DFT results

* Ag1 Cl4 Co1 Cs2 I2 (C2/m): HSE06 electron band mass 2.10 m0
* Cr3 V2 (I4/mmm), Ta_V, sublattice concentration 1/10: HISS DOS within ~0.4 eV of E_F 0.528 states/eV per atom
* Ga1 In3 P1 Sb3 (R3m), (11-20) facet, film 11.1 angstroms in thickness: HISS (remark: doubtful: it includes the strain energy of another functional's geometry) surface energy γ 0.48 J m-2
* Cd3 Mg2 S5 (R3m), Cu_Mg (site 1 of 2), sublattice concentration 1/8: r²SCAN a-axis length 4.091 Å, c-axis lattice parameter 49.74 Å, ⟨d⟩ from the doped site to its 4 NNs 2.346 Å, change in average atomic volume -1.085 %